Computed values

(101) surface of α-cristobalite SiO2 with 4.9 Q³ silanols/nm², band of the Si-O stretch of O bonded to Ir and Si (one mode per cell) at the reacting site after the step O-H* + Ir(MeCp)(chd) → O-Ir(chd)* + MeCpH (chd = 1,3-cyclohexadiene), 1.6 nm² supercell by DFT-PBEsol (remark: not checked against measurements; the product may have lower forms) -> per-cell infrared absorption intensity for light polarized normal to the surface 180 km/mol